Calculated properties

[CHGNet 0.3.0 (machine-learned potential)] Co3Ge2 [P-6m2], +1.5% axial strain in the [0001] direction: E_strained − E_unstrained = 1.565 meV atom⁻¹, longitudinal stress in uniaxial tension (+) or compression (−) = 2.481 GPa
[MEAM (force field)] CrFeNi2 [Pmmm], under biaxial strain of +1.6% in the (001) plane, other dimensions fixed: E_strained − E_unstrained = 7.372 meV atom⁻¹, average in-plane stress (σ_xx + σ_yy)/2 (tensile > 0) = 6.190 GPa
[MACE-MPA-0+D3(BJ) (machine-learned potential)] ordered CdS0.5Se0.5 [P3m1], +1.5% axial strain in the [0001] direction: E_strained − E_unstrained = 1.169 meV atom⁻¹, longitudinal stress in uniaxial tension (+) or compression (−) = 0.934 GPa
[PBE] tetragonal scheelite NaO4I, under biaxial strain of +3% in the (001) plane, other dimensions fixed: E_strained − E_unstrained = 3.676 meV atom⁻¹, average in-plane stress (σ_xx + σ_yy)/2 (tensile > 0) = 1.482 GPa
[PET-OMAD-S+D3(BJ) (machine-learned potential)] Ge2SiN4 [P21/m], +0.8% biaxial strain in the (001) plane: E_strained − E_unstrained = 1.689 meV atom⁻¹, average in-plane stress (σ_xx + σ_yy)/2 (tensile > 0) = 2.899 GPa
[PBE] willemite-II Si3N4, +1.5% axial strain in the [001] direction: E_strained − E_unstrained = 1.646 meV atom⁻¹, longitudinal stress in uniaxial tension (+) or compression (−) = 3.633 GPa
[GFN1-xTB (tight binding)] TiO2(B), under biaxial strain of +3% in the (001) plane: E_strained − E_unstrained = 15.69 meV atom⁻¹, average in-plane stress (σ_xx + σ_yy)/2 (tensile > 0) = 7.143 GPa
[MACE-MPA-0 (machine-learned potential)] YSc2In2N5 [Cm], -2% biaxial strain in the (001) plane: E_strained − E_unstrained = 11.03 meV atom⁻¹, average in-plane stress (σ_xx + σ_yy)/2 (tensile > 0) = -7.137 GPa
[PET-OMat-S (machine-learned potential)] Mg3Cd3SeTe5 [P3m1], under +1.5% shear between [11-20] and [1-100]: E_strained − E_unstrained = 0.304 meV atom⁻¹, σ_shear = 0.189 GPa
[PBEsol] Ba2BiTaO6 [R-3], -1% uniaxial strain along [0001]: E_strained − E_unstrained = 0.734 meV atom⁻¹, longitudinal stress in uniaxial tension (+) or compression (−) = -1.364 GPa
[r2SCAN+SOC] ordered SnS0.5Se0.5 [Pmm2], under biaxial strain of -1% in the (001) plane: E_strained − E_unstrained = 1.691 meV atom⁻¹, average in-plane stress (σ_xx + σ_yy)/2 (tensile > 0) = -1.006 GPa
[PET-OMAD-S+D3(BJ) (machine-learned potential)] ordered Sn0.2Si0.8C [R3m], under biaxial strain of +3% in the (0001) plane: E_strained − E_unstrained = 29.41 meV atom⁻¹, average in-plane stress (σ_xx + σ_yy)/2 (tensile > 0) = 13.24 GPa
[MACE-MPA-0+D3(BJ) (machine-learned potential)] Zn2SnGeO6 [R3], -1.5% axial strain in the [0001] direction: E_strained − E_unstrained = 1.562 meV atom⁻¹, longitudinal stress in uniaxial tension (+) or compression (−) = -3.114 GPa
[PET-OMat-S (machine-learned potential)] Y2Ru2GeSi [Pmn21], +1.5% uniaxial strain along [100]: E_strained − E_unstrained = 1.453 meV atom⁻¹, longitudinal stress in uniaxial tension (+) or compression (−) = 1.722 GPa
[MACE-MPA-0 (machine-learned potential)] monoclinic Li2MnO3, under biaxial strain of +1.5% in the (001) plane: E_strained − E_unstrained = 4.111 meV atom⁻¹, average in-plane stress (σ_xx + σ_yy)/2 (tensile > 0) = 4.882 GPa
[PET-MAD-S 1.6 (machine-learned potential)] Mo2Ru2CP3 [P3m1], under biaxial strain of +2.25% in the (0001) plane: E_strained − E_unstrained = 10.84 meV atom⁻¹, average in-plane stress (σ_xx + σ_yy)/2 (tensile > 0) = 5.492 GPa
[PET-MAD-S 1.6 (machine-learned potential)] In4P2AsSb [R3m], under biaxial strain of -0.8% in the (0001) plane: E_strained − E_unstrained = 1.287 meV atom⁻¹, average in-plane stress (σ_xx + σ_yy)/2 (tensile > 0) = -0.905 GPa
[Stillinger-Weber (force field)] ordered ZnS0.5Se0.5 [P3m1], +0.5% axial strain in the [0001] direction: E_strained − E_unstrained = 0.161 meV atom⁻¹, longitudinal stress in uniaxial tension (+) or compression (−) = 0.469 GPa
[SevenNet-l3i5 (machine-learned potential)] Nd2Ir2O7 [Fd-3m], +4.5% biaxial strain in the (001) plane: E_strained − E_unstrained = 42.53 meV atom⁻¹, average in-plane stress (σ_xx + σ_yy)/2 (tensile > 0) = 11.48 GPa
[SevenNet-l3i5 (machine-learned potential)] Zr2Co2In [P4/mbm], -1.5% axial strain in the [100] direction: E_strained − E_unstrained = 0.720 meV atom⁻¹, longitudinal stress in uniaxial tension (+) or compression (−) = -0.891 GPa
[CHGNet 0.3.0 (machine-learned potential)] BaAlGeH [P3m1], -1.5% axial strain in the [0001] direction: E_strained − E_unstrained = 0.478 meV atom⁻¹, longitudinal stress in uniaxial tension (+) or compression (−) = -0.452 GPa
[PET-MAD-S 1.6 (machine-learned potential)] wurtzite ZnO [P6_3mc], under biaxial strain of -1.5% in the (0001) plane: E_strained − E_unstrained = 3.610 meV atom⁻¹, average in-plane stress (σ_xx + σ_yy)/2 (tensile > 0) = -3.364 GPa
[PBE+D3(BJ)] ZrSnSe4 [P-3m1], under biaxial strain of -2.4% in the (0001) plane: E_strained − E_unstrained = 12.63 meV atom⁻¹, average in-plane stress (σ_xx + σ_yy)/2 (tensile > 0) = -3.258 GPa
[PBEsol] quartz (SiO2) [P3_221], under biaxial strain of -1% in the (0001) plane: E_strained − E_unstrained = 0.990 meV atom⁻¹, average in-plane stress (σ_xx + σ_yy)/2 (tensile > 0) = -0.835 GPa
[PET-OMAD-S+D3(BJ) (machine-learned potential)] zincblende ZnS, under biaxial strain of +2% in the (111) plane: E_strained − E_unstrained = 7.378 meV atom⁻¹, average in-plane stress (σ_xx + σ_yy)/2 (tensile > 0) = 3.090 GPa
[SevenNet-l3i5 (machine-learned potential)] perovskite-type YRh3B [Pm-3m], +4.5% biaxial strain in the (110) plane, other dimensions held: E_strained − E_unstrained = 66.00 meV atom⁻¹, average in-plane stress (σ_xx + σ_yy)/2 (tensile > 0) = 14.23 GPa
[rev-vdW-DF2] Ge3BiGaTe6 [R3m], under biaxial strain of -1.2% in the (0001) plane: E_strained − E_unstrained = 1.835 meV atom⁻¹, average in-plane stress (σ_xx + σ_yy)/2 (tensile > 0) = -0.797 GPa
[LDA] MgSiN2 [R3m], under biaxial strain of +3% in the (0001) plane, other dimensions fixed: E_strained − E_unstrained = 24.08 meV atom⁻¹, average in-plane stress (σ_xx + σ_yy)/2 (tensile > 0) = 11.52 GPa
[SevenNet-l3i5 (machine-learned potential)] ordered Ga1.5Al0.5O3 [Cm], under biaxial strain of -0.5% in the (001) plane: E_strained − E_unstrained = 0.537 meV atom⁻¹, average in-plane stress (σ_xx + σ_yy)/2 (tensile > 0) = -1.631 GPa
[PBE] rhombohedral Sb, +0.5% axial strain in the [11-20] direction: E_strained − E_unstrained = 0.156 meV atom⁻¹, longitudinal stress in uniaxial tension (+) or compression (−) = 0.305 GPa
[PBEsol] ordered CoGe0.25Si0.75 [R3], under biaxial strain of -0.75% in the (0001) plane: E_strained − E_unstrained = 1.592 meV atom⁻¹, average in-plane stress (σ_xx + σ_yy)/2 (tensile > 0) = -3.209 GPa
[LDA] AuCuSn2 [P3m1], +2% uniaxial strain along [0001], other dimensions held (remark: doubtful): E_strained − E_unstrained = 4.568 meV atom⁻¹